Computed values

| Compound | Symmetry | Case | Theory | Highest spin moment of any atom [Bohr magnetons] | Strain energy Es [meV/atom] | Average in-plane normal stress (+ tensile, − compressive) [GPa] |
|---|---|---|---|---|---|---|
| Ba2V3O9 | P21, no. 4 | under biaxial strain of +1% in the (001) plane | DFT-HSE06 | 0.781 | 1.046 | 1.085 |